Formula	Case	Functional	Remark	XPS chemical shift ΔEb of the In 3d level relative to its mean in the defect-free film [eV]
amorphous InGaZnO4 of low density (5.24 g/cm³)	In atom (neighbours O at 2.05, 2.05, 2.06, 2.21 and 2.30 Å; nearest metal Zn at 3.12 Å; 2.61 Å from the defect) at interstitial H (charge +1; as a hydroxyl; nearest metals In at 2.6 Å, In at 2.7 Å, In at 2.7 Å, Zn at 2.7 Å and Zn at 3.6 Å)	LAK ΔSCF on r²SCAN geometries	not checked against measurements; a learned potential made the glass; without the cell's charged background, about 0.2 eV higher per unit of positive charge	0.05